PET-OMAD-S (machine-learned potential) predicts that SrZnSn (space group P63/mmc) has a lowest zone-center optical phonon frequency (negative if imaginary) of 45.04 cm^-1.